When the gas-phase dissociative electron attachment e⁻ + AcOMe → CH3CO + OCH3⁻ (parent molecule: methyl acetate) is calculated with r²SCAN-D4//ωB97X-D3(BJ) (remark: not checked against measurements), the minimum energy thermochemically required for the reaction at 0 K is 2.63 eV.
We ran r²SCAN-D4//ωB97X-D3(BJ) on the electron-induced heterolytic cleavage CoFCl2 → CoCl2⁺ + F⁻ in the gas phase (remark: not checked against measurements) and found that its minimum energy thermochemically required for the reaction at 0 K is 10.16 eV.
We ran r²SCAN-D4//ωB97X-D3(BJ) on the reaction SnCl2(OH)(g) + e⁻ → SnCl(OH)(g) + Cl⁻(g) (remark: not checked against measurements) and found that its minimum energy thermochemically required for the reaction at 0 K is -1.61 eV.
When the gas-phase dissociative electron attachment e⁻ + GaMe2(SiCl3) → GaMe2 + SiCl3⁻ is calculated with B2GP-PLYP-D3(BJ)//ωB97X-D3(BJ) (remark: not checked against measurements), the minimum energy thermochemically required for the reaction at 0 K is 0.30 eV.
We ran CCSD(T)//ωB97X-D3(BJ) on the gas-phase dissociative electron attachment e⁻ + nPrSH → CH3CH2CH2S + H⁻ (parent molecule: 1-propanethiol) (remark: not checked against measurements) and found that its minimum energy thermochemically required for the reaction at 0 K is 2.95 eV.
When the gas-phase ion-pair formation e⁻ + SiH2(OtBu) → SiH(OtBu)⁺ + H⁻ + e⁻ is calculated with r²SCAN-D4//ωB97X-D3(BJ) (remark: not checked against measurements), the minimum energy thermochemically required for the reaction at 0 K is 9.63 eV.
We ran ωB97M-V//ωB97X-D3(BJ) on the gas-phase ion-pair formation e⁻ + OsF5 → OsF4⁺ + F⁻ + e⁻ (remark: not checked against measurements; a ground state's spin is unsure) and found that its minimum energy thermochemically required for the reaction at 0 K is 11.10 eV.
We ran CCSD(T)//ωB97X-D3(BJ) on non-resonant production of the Si⁺/I⁻ ion pair by electron impact on gaseous SiI (remark: not checked against measurements) and found that its minimum energy thermochemically required for the reaction at 0 K is 8.13 eV.
We ran r²SCAN-D4//ωB97X-D3(BJ) on the gas-phase dissociative ionization e⁻ + Co(CO)2(NO)(NCMe) → Co(CO)(NO)(NCMe)⁺ + CO + 2 e⁻ (NCMe: acetonitrile) (remark: not checked against measurements) and found that its minimum energy thermochemically required for the reaction at 0 K is 8.41 eV.
We ran PBE0-D3(BJ)//ωB97X-D3(BJ) on the gas-phase dissociative electron attachment e⁻ + FeCp(SiH3)(CO) → FeCp(CO)⁻ + SiH3 (remark: not checked against measurements) and found that its minimum energy thermochemically required for the reaction at 0 K is 1.33 eV.
We ran ωB97M-V//ωB97X-D3(BJ) on the dissociative attachment process e + NiClBr → Cl + NiBr⁻ in the gas phase (remark: not checked against measurements; a ground state's spin is unsure) and found that its minimum energy thermochemically required for the reaction at 0 K is 2.30 eV.
When dissociative ionization of gaseous Ta(NH2)5 by electron impact to give Ta(NH2)4 + NH2⁺ + 2 e⁻ is calculated with r²SCAN-D4//ωB97X-D3(BJ) (remark: not checked against measurements), the minimum energy thermochemically required for the reaction at 0 K is 14.64 eV.
We ran r²SCAN-D4//ωB97X-D3(BJ) on the gas-phase dissociative electron attachment e⁻ + AuMe(CO) → Au(CO) + CH3⁻ (remark: not checked against measurements) and found that its minimum energy thermochemically required for the reaction at 0 K is 3.43 eV.
We ran PBE0-D3(BJ)//ωB97X-D3(BJ) on the reaction CrO2(OH)(g) + e⁻ → CrO(OH)(g) + O⁻(g) (remark: not checked against measurements) and found that its minimum energy thermochemically required for the reaction at 0 K is 3.02 eV.
When the gas-phase ion-pair formation e⁻ + AlMe3(NMe3) → AlMe2(NMe3)⁺ + CH3⁻ + e⁻ is calculated with B2GP-PLYP-D3(BJ)//ωB97X-D3(BJ) (remark: not checked against measurements), the minimum energy thermochemically required for the reaction at 0 K is 8.26 eV.
We ran r²SCAN-D4//ωB97X-D3(BJ) on dissociative ionization of gaseous CH3I into CH2I + H⁺ + 2 e⁻ by electron impact and found that its minimum energy thermochemically required for the reaction at 0 K is 17.67 eV.
When the gas-phase dissociative electron attachment e⁻ + SiF3(NHMe) → SiF3 + NHMe⁻ is calculated with r²SCAN-D4//ωB97X-D3(BJ) (remark: not checked against measurements), the minimum energy thermochemically required for the reaction at 0 K is 4.21 eV.
When dissociative electron attachment to gas-phase AsH2(CF3) producing AsH2⁻ and CF3 is calculated with PBE0-D3(BJ)//ωB97X-D3(BJ) (remark: not checked against measurements), the minimum energy thermochemically required for the reaction at 0 K is 1.43 eV.
When the gas-phase dissociative ionization e⁻ + Sn(tBu)(NMe2)3 → Sn(NMe2)3 + tBu⁺ + 2 e⁻ is calculated with PBE0-D3(BJ)//ωB97X-D3(BJ) (remark: not checked against measurements), the minimum energy thermochemically required for the reaction at 0 K is 8.75 eV.
We ran CCSD(T)//ωB97X-D3(BJ) on the gas-phase dissociative electron attachment e⁻ + AlMe2(O2CH) → AlMe2 + O2CH⁻ (remark: not checked against measurements) and found that its minimum energy thermochemically required for the reaction at 0 K is 2.61 eV.
When the gas-phase dissociative ionization e⁻ + InMe3(thf) → InMe2(thf) + CH3⁺ + 2 e⁻ (thf: tetrahydrofuran) is calculated with B2GP-PLYP-D3(BJ)//ωB97X-D3(BJ) (remark: not checked against measurements), the minimum energy thermochemically required for the reaction at 0 K is 12.56 eV.
When the electron-induced heterolytic cleavage SiF2(SH) → SiF(SH)⁺ + F⁻ in the gas phase is calculated with B2GP-PLYP-D3(BJ)//ωB97X-D3(BJ) (remark: not checked against measurements), the minimum energy thermochemically required for the reaction at 0 K is 10.57 eV.
When the dissociative attachment process e + BH(NH2)2 → H + B(NH2)2⁻ in the gas phase is calculated with PBE0-D3(BJ)//ωB97X-D3(BJ) (remark: not checked against measurements), the minimum energy thermochemically required for the reaction at 0 K is 4.47 eV.
We ran B2GP-PLYP-D3(BJ)//ωB97X-D3(BJ) on the gas-phase dissociative ionization e⁻ + LaCl2(NEtMe) → LaCl2 + NEtMe⁺ (rearranged) + 2 e⁻ (remark: not checked against measurements) and found that its minimum energy thermochemically required for the reaction at 0 K is 8.97 eV.
When the gas-phase dissociative electron attachment e⁻ + TaF3(NH2) → TaF2(NH2)⁻ + F is calculated with PBE0-D3(BJ)//ωB97X-D3(BJ) (remark: not checked against measurements), the minimum energy thermochemically required for the reaction at 0 K is 5.18 eV.
We ran ωB97M-V//ωB97X-D3(BJ) on the reaction SiH2FCl(g) + e⁻ → SiH2Cl(g) + F⁻(g) (remark: not checked against measurements) and found that its minimum energy thermochemically required for the reaction at 0 K is 3.27 eV.
When the gas-phase dissociative electron attachment e⁻ + ZrMeCl → ZrCl⁻ + CH3 is calculated with PBE0-D3(BJ)//ωB97X-D3(BJ) (remark: not checked against measurements; a ground state's spin is unsure), the minimum energy thermochemically required for the reaction at 0 K is 2.09 eV.
When dissociative ionization of gaseous CF3CH2CF3 by electron impact to give CF3CH2 + CF3⁺ + 2 e⁻ (parent molecule: 1,1,1,3,3,3-hexafluoropropane) is calculated with B2GP-PLYP-D3(BJ)//ωB97X-D3(BJ) (remark: this method's mean absolute error is over its lab check's limit), the minimum energy thermochemically required for the reaction at 0 K is 13.13 eV.
When the gas-phase dissociative ionization e⁻ + SiCl3(OMe) → SiCl2(OMe)⁺ + Cl + 2 e⁻ is calculated with B2GP-PLYP-D3(BJ)//ωB97X-D3(BJ) (remark: not checked against measurements), the minimum energy thermochemically required for the reaction at 0 K is 11.95 eV.
When TaH3⁺ formation from gas-phase TaH4 (e⁻ + TaH4 → TaH3⁺ + H + 2e⁻) is calculated with ωB97M-V//ωB97X-D3(BJ) (remark: not checked against measurements), the minimum energy thermochemically required for the reaction at 0 K is 10.79 eV.
We ran CCSD(T)//ωB97X-D3(BJ) on the gas-phase dissociative electron attachment e⁻ + CoHCl → CoH⁻ + Cl (remark: not checked against measurements; a ground state's spin is unsure) and found that its minimum energy thermochemically required for the reaction at 0 K is 3.46 eV.
When the gas-phase dissociative electron attachment e⁻ + BH2Et → BHEt + H⁻ is calculated with r²SCAN-D4//ωB97X-D3(BJ) (remark: not checked against measurements), the minimum energy thermochemically required for the reaction at 0 K is 3.54 eV.